Calculated properties

Task: estimate the optB88-vdW//rev-vdW-DF2 result for β-Si3N4 (space group P63/m) (remark: not checked against measurements; has imaginary modes).
Answer: harmonic-phonon reaction free energy for formation from solid Si and N2 gas (200 °C, 1 bar) -0.926 eV atom⁻¹, harmonic-phonon reaction free energy for formation from solid Si and N2 gas (300 °C, 1 bar) -0.870 eV atom⁻¹ and harmonic-phonon reaction free energy for formation from solid Si and N2 gas (400 °C, 1 bar) -0.814 eV atom⁻¹

Task: estimate the rev-vdW-DF2 result for Rh5B4 (space group P6_3/mmc) (remark: not checked against measurements; has imaginary modes).
Answer: ΔfG at T = 200 °C within the harmonic approximation -0.389 eV atom⁻¹, ΔfG at T = 300 °C within the harmonic approximation -0.394 eV atom⁻¹ and ΔfG at T = 400 °C within the harmonic approximation -0.399 eV atom⁻¹

Task: estimate the rev-vdW-DF2 result for O1-cobalt dioxide (space group P-3m1) (remark: not checked against measurements; has imaginary modes; open d shells are described poorly without a U).
Answer: harmonic-phonon reaction free energy for formation from solid Co and O2 gas (200 °C, 1 bar) -0.681 eV atom⁻¹, harmonic-phonon reaction free energy for formation from solid Co and O2 gas (300 °C, 1 bar) -0.618 eV atom⁻¹ and harmonic-phonon reaction free energy for formation from solid Co and O2 gas (400 °C, 1 bar) -0.557 eV atom⁻¹

Q: What does optB88-vdW//rev-vdW-DF2 give for Co3B (space group Pnma) (remark: not checked against measurements; a lower electronic state may exist)?
A: The ΔfG at T = 200 °C within the harmonic approximation is -0.170 eV atom⁻¹, the ΔfG at T = 300 °C within the harmonic approximation is -0.171 eV atom⁻¹ and the ΔfG at T = 400 °C within the harmonic approximation is -0.172 eV atom⁻¹.

Q: What does optB88-vdW//rev-vdW-DF2 give for rhombohedral boron carbide (remark: not checked against measurements)?
A: The ΔfG at T = 200 °C within the harmonic approximation is -0.055 eV atom⁻¹, the ΔfG at T = 300 °C within the harmonic approximation is -0.055 eV atom⁻¹ and the ΔfG at T = 400 °C within the harmonic approximation is -0.054 eV atom⁻¹.

Q: What does rev-vdW-DF2 give for dihafnium silicide (space group I4/mcm) (remark: not checked against measurements)?
A: The ΔfG at T = 200 °C within the harmonic approximation is -0.705 eV atom⁻¹, the ΔfG at T = 300 °C within the harmonic approximation is -0.701 eV atom⁻¹ and the ΔfG at T = 400 °C within the harmonic approximation is -0.697 eV atom⁻¹.

Task: estimate the RPBE//rev-vdW-DF2 result for BN (space group P-6m2) (remark: not checked against measurements).
Answer: ΔGf at T = 200 °C, p(N2) = 1 bar (harmonic, reference states: α-B, N2 gas) -0.863 eV atom⁻¹, ΔGf at T = 300 °C, p(N2) = 1 bar (harmonic, reference states: α-B, N2 gas) -0.817 eV atom⁻¹ and ΔGf at T = 400 °C, p(N2) = 1 bar (harmonic, reference states: α-B, N2 gas) -0.771 eV atom⁻¹

Q: What does rev-vdW-DF2 give for ZrZn (space group Pm-3m) (remark: not checked against measurements)?
A: The ΔfG at T = 200 °C within the harmonic approximation is -0.275 eV atom⁻¹, the ΔfG at T = 300 °C within the harmonic approximation is -0.270 eV atom⁻¹ and the ΔfG at T = 400 °C within the harmonic approximation is -0.265 eV atom⁻¹.

Task: estimate the optB88-vdW//rev-vdW-DF2 result for Co2P (space group Pnma) (remark: not checked against measurements; a lower electronic state may exist).
Answer: harmonic Gibbs free energy of formation at 200 °C from solid Co and black phosphorus -0.456 eV atom⁻¹, harmonic Gibbs free energy of formation at 300 °C from solid Co and black phosphorus -0.455 eV atom⁻¹ and harmonic Gibbs free energy of formation at 400 °C from solid Co and black phosphorus -0.453 eV atom⁻¹

Task: estimate the rev-vdW-DF2 result for Zr2Zn (space group I4/mmm) (remark: not checked against measurements; has imaginary modes).
Answer: ΔfG at T = 200 °C within the harmonic approximation -0.181 eV atom⁻¹, ΔfG at T = 300 °C within the harmonic approximation -0.180 eV atom⁻¹ and ΔfG at T = 400 °C within the harmonic approximation -0.180 eV atom⁻¹

Q: What does RPBE//rev-vdW-DF2 give for Ru5Si3 (space group Pbam) (remark: not checked against measurements)?
A: The ΔfG at T = 200 °C within the harmonic approximation is -0.440 eV atom⁻¹, the ΔfG at T = 300 °C within the harmonic approximation is -0.443 eV atom⁻¹ and the ΔfG at T = 400 °C within the harmonic approximation is -0.446 eV atom⁻¹.

Q: What does r2SCAN+rVV10//rev-vdW-DF2 give for scandium chloride (space group R-3) (remark: not checked against measurements; has imaginary modes; counts from a magnetic state of an element, which rev-vdW-DF2 finds nonmagnetic)?
A: The harmonic-phonon reaction free energy for formation from solid Sc and Cl2 gas (200 °C, 1 bar) is -2.212 eV atom⁻¹, the harmonic-phonon reaction free energy for formation from solid Sc and Cl2 gas (300 °C, 1 bar) is -2.153 eV atom⁻¹ and the harmonic-phonon reaction free energy for formation from solid Sc and Cl2 gas (400 °C, 1 bar) is -2.096 eV atom⁻¹.

Q: What does rev-vdW-DF2 give for orthorhombic cobalt monophosphide (remark: not checked against measurements)?
A: The harmonic Gibbs free energy of formation at 200 °C from solid Co and black phosphorus is -0.592 eV atom⁻¹, the harmonic Gibbs free energy of formation at 300 °C from solid Co and black phosphorus is -0.588 eV atom⁻¹ and the harmonic Gibbs free energy of formation at 400 °C from solid Co and black phosphorus is -0.585 eV atom⁻¹.

Q: What does rev-vdW-DF2 give for rock-salt tantalum carbide (space group Fm-3m) (remark: not checked against measurements)?
A: The ΔfG at T = 200 °C within the harmonic approximation is -0.681 eV atom⁻¹, the ΔfG at T = 300 °C within the harmonic approximation is -0.680 eV atom⁻¹ and the ΔfG at T = 400 °C within the harmonic approximation is -0.679 eV atom⁻¹.

Q: What does rev-vdW-DF2 give for aluminum chloride (space group C2/m) (remark: not checked against measurements)?
A: The harmonic-phonon reaction free energy for formation from solid Al and Cl2 gas (200 °C, 1 bar) is -1.388 eV atom⁻¹, the harmonic-phonon reaction free energy for formation from solid Al and Cl2 gas (300 °C, 1 bar) is -1.325 eV atom⁻¹ and the harmonic-phonon reaction free energy for formation from solid Al and Cl2 gas (400 °C, 1 bar) is -1.263 eV atom⁻¹.

Task: estimate the optB88-vdW//rev-vdW-DF2 result for boron subphosphide (space group R-3m) (remark: not checked against measurements).
Answer: free energy of formation from the elements (α-rhombohedral boron + black phosphorus) at 200 °C, harmonic approximation -0.295 eV atom⁻¹, free energy of formation from the elements (α-rhombohedral boron + black phosphorus) at 300 °C, harmonic approximation -0.293 eV atom⁻¹ and free energy of formation from the elements (α-rhombohedral boron + black phosphorus) at 400 °C, harmonic approximation -0.290 eV atom⁻¹

Task: estimate the RPBE//rev-vdW-DF2 result for MoZn6 (space group Fm-3m) (remark: not checked against measurements).
Answer: ΔfG at T = 200 °C within the harmonic approximation -0.013 eV atom⁻¹, ΔfG at T = 300 °C within the harmonic approximation -0.009 eV atom⁻¹ and ΔfG at T = 400 °C within the harmonic approximation -0.004 eV atom⁻¹

Q: What does rev-vdW-DF2 give for trititanium pentoxide (space group C2/m) (remark: not checked against measurements)?
A: The harmonic-phonon reaction free energy for formation from solid Ti and O2 gas (200 °C, 1 bar) is -2.837 eV atom⁻¹, the harmonic-phonon reaction free energy for formation from solid Ti and O2 gas (300 °C, 1 bar) is -2.778 eV atom⁻¹ and the harmonic-phonon reaction free energy for formation from solid Ti and O2 gas (400 °C, 1 bar) is -2.719 eV atom⁻¹.

Q: What does rev-vdW-DF2 give for tantalum pentoxide (space group C2/m) (remark: not checked against measurements; has imaginary modes)?
A: The harmonic-phonon reaction free energy for formation from solid Ta and O2 gas (200 °C, 1 bar) is -2.639 eV atom⁻¹, the harmonic-phonon reaction free energy for formation from solid Ta and O2 gas (300 °C, 1 bar) is -2.575 eV atom⁻¹ and the harmonic-phonon reaction free energy for formation from solid Ta and O2 gas (400 °C, 1 bar) is -2.512 eV atom⁻¹.

Task: estimate the r2SCAN+rVV10//rev-vdW-DF2 result for scandium bromide (space group R-3) (remark: not checked against measurements; has imaginary modes; counts from a magnetic state of an element, which rev-vdW-DF2 finds nonmagnetic).
Answer: harmonic-phonon reaction free energy for formation from solid Sc and Br2 gas (200 °C, 1 bar) -1.890 eV atom⁻¹, harmonic-phonon reaction free energy for formation from solid Sc and Br2 gas (300 °C, 1 bar) -1.832 eV atom⁻¹ and harmonic-phonon reaction free energy for formation from solid Sc and Br2 gas (400 °C, 1 bar) -1.774 eV atom⁻¹

Task: estimate the r2SCAN+rVV10//rev-vdW-DF2 result for molybdenum oxytetrachloride (space group P-1) (remark: not checked against measurements; has imaginary modes).
Answer: harmonic-approximation Gibbs energy of formation, T = 200 °C, references solid Mo, p(O2) = 1 bar and p(Cl2) = 1 bar -0.981 eV atom⁻¹, harmonic-approximation Gibbs energy of formation, T = 300 °C, references solid Mo, p(O2) = 1 bar and p(Cl2) = 1 bar -0.918 eV atom⁻¹ and harmonic-approximation Gibbs energy of formation, T = 400 °C, references solid Mo, p(O2) = 1 bar and p(Cl2) = 1 bar -0.856 eV atom⁻¹

Q: What does optB88-vdW//rev-vdW-DF2 give for Nb2P (space group Pmma) (remark: not checked against measurements)?
A: The harmonic Gibbs free energy of formation at 200 °C from solid Nb and black phosphorus is -0.774 eV atom⁻¹, the harmonic Gibbs free energy of formation at 300 °C from solid Nb and black phosphorus is -0.767 eV atom⁻¹ and the harmonic Gibbs free energy of formation at 400 °C from solid Nb and black phosphorus is -0.760 eV atom⁻¹.

Q: What does RPBE//rev-vdW-DF2 give for Pt2B (space group P6_3/mmc) (remark: not checked against measurements)?
A: The ΔfG at T = 200 °C within the harmonic approximation is -0.220 eV atom⁻¹, the ΔfG at T = 300 °C within the harmonic approximation is -0.225 eV atom⁻¹ and the ΔfG at T = 400 °C within the harmonic approximation is -0.231 eV atom⁻¹.

Task: estimate the rev-vdW-DF2 result for monoclinic Nb6C5 (remark: not checked against measurements).
Answer: ΔfG at T = 200 °C within the harmonic approximation -0.674 eV atom⁻¹, ΔfG at T = 300 °C within the harmonic approximation -0.670 eV atom⁻¹ and ΔfG at T = 400 °C within the harmonic approximation -0.666 eV atom⁻¹

Task: estimate the rev-vdW-DF2 result for rhombohedral B13C2 (remark: not checked against measurements).
Answer: ΔfG at T = 200 °C within the harmonic approximation -0.095 eV atom⁻¹, ΔfG at T = 300 °C within the harmonic approximation -0.096 eV atom⁻¹ and ΔfG at T = 400 °C within the harmonic approximation -0.097 eV atom⁻¹

Q: What does RPBE//rev-vdW-DF2 give for WAl12 (space group Im-3) (remark: not checked against measurements)?
A: The ΔfG at T = 200 °C within the harmonic approximation is -0.062 eV atom⁻¹, the ΔfG at T = 300 °C within the harmonic approximation is -0.060 eV atom⁻¹ and the ΔfG at T = 400 °C within the harmonic approximation is -0.058 eV atom⁻¹.

Q: What does optB88-vdW//rev-vdW-DF2 give for dicobalt silicide (space group Pnma) (remark: not checked against measurements; a lower electronic state may exist)?
A: The ΔfG at T = 200 °C within the harmonic approximation is -0.364 eV atom⁻¹, the ΔfG at T = 300 °C within the harmonic approximation is -0.363 eV atom⁻¹ and the ΔfG at T = 400 °C within the harmonic approximation is -0.361 eV atom⁻¹.

Q: What does RPBE//rev-vdW-DF2 give for hafnium tetraiodide (space group C2/c) (remark: not checked against measurements; has imaginary modes)?
A: The harmonic-phonon reaction free energy for formation from solid Hf and I2 gas (200 °C, 1 bar) is -0.601 eV atom⁻¹, the harmonic-phonon reaction free energy for formation from solid Hf and I2 gas (300 °C, 1 bar) is -0.541 eV atom⁻¹ and the harmonic-phonon reaction free energy for formation from solid Hf and I2 gas (400 °C, 1 bar) is -0.481 eV atom⁻¹.

Q: What does RPBE//rev-vdW-DF2 give for Co3O4 (space group Fd-3m) (remark: not checked against measurements; open d shells are described poorly without a U)?
A: The harmonic-phonon reaction free energy for formation from solid Co and O2 gas (200 °C, 1 bar) is -0.579 eV atom⁻¹, the harmonic-phonon reaction free energy for formation from solid Co and O2 gas (300 °C, 1 bar) is -0.523 eV atom⁻¹ and the harmonic-phonon reaction free energy for formation from solid Co and O2 gas (400 °C, 1 bar) is -0.467 eV atom⁻¹.

Q: What does r2SCAN+rVV10//rev-vdW-DF2 give for Ta3B2 (space group P4/mbm) (remark: not checked against measurements)?
A: The ΔfG at T = 200 °C within the harmonic approximation is -0.741 eV atom⁻¹, the ΔfG at T = 300 °C within the harmonic approximation is -0.736 eV atom⁻¹ and the ΔfG at T = 400 °C within the harmonic approximation is -0.732 eV atom⁻¹.

Q: What does rev-vdW-DF2 give for Ir2Al9 (space group P2_1/c) (remark: not checked against measurements)?
A: The ΔfG at T = 200 °C within the harmonic approximation is -0.507 eV atom⁻¹, the ΔfG at T = 300 °C within the harmonic approximation is -0.505 eV atom⁻¹ and the ΔfG at T = 400 °C within the harmonic approximation is -0.502 eV atom⁻¹.

Q: What does RPBE//rev-vdW-DF2 give for Zr3Al (space group Pm-3m) (remark: not checked against measurements)?
A: The ΔfG at T = 200 °C within the harmonic approximation is -0.276 eV atom⁻¹, the ΔfG at T = 300 °C within the harmonic approximation is -0.273 eV atom⁻¹ and the ΔfG at T = 400 °C within the harmonic approximation is -0.270 eV atom⁻¹.